[HSE06 on r²SCAN geometries] a-InGaZnO₄ (cooling rate 3 K/ps), Ga atom (with a share of the trapped electrons; neighbours O at 1.94, 1.94 and 1.96 Å; nearest metal Zn at 2.44 Å; 1.39 Å from the defect) at an O vacancy (charge 0; the missing O was bonded to 1 Ga and 2 Zn; nearest metals Ga at 1.4 Å, Zn at 1.8 Å, Zn at 1.9 Å, Ga at 2.9 Å and Ga at 3.0 Å) (remark: such values missed their lab check; a learned potential made the glass): C_Q(⁷¹Ga) = -24.2 MHz, asymmetry parameter η of the electric field gradient tensor = 0.71